DFT results

Crystal; Space group; System; Method; Calculated band-gap energy [eV]
monoclinic Al6 As5 Sb1; Cm; at the lattice parameters of Ga6SbAs5; r²SCAN; 0.2
trigonal Cu3 Ni2 Ru1; P3m1; -; PBEsol; 0.0
orthorhombic Mo1 S2 Se6 Ti3; Pmm2; -; r2SCAN+D3(BJ); 0.0
monoclinic Ag1 F1 O4 S1 Zn1; C2/c; at the lattice parameters of NaZnSO4F; evGW@r2SCAN; 6.6
TaCu2Zn3; P4/mmm; -; M06-SX; 0.0
HfSn2S3Se3; R3; -; HSE06+D3(BJ); 1.1
trigonal Al2 Mg1 O6 Sn1; P-3m1; at the lattice parameters of MgGa2SnO6; r2SCAN+D3(BJ); 0.5
rhombohedral Cd1 Mg3 S1 Te3; R3m; at the lattice parameters of Mg3ZnSTe3; HSE06; 2.6
KSeO2F; P21/m; -0.8% uniaxial strain along [100]; r²SCAN; 3.8
monoclinic Co1 Pt1 Se4; P2/m; +1.5% [010] uniaxial strain; HSE06; 0.0
monoclinic Be1 Mg3 Se1 Te3; Cm; -; LDA; 1.9
MgTaRh2; Fm-3m; -; HSE06; 0.0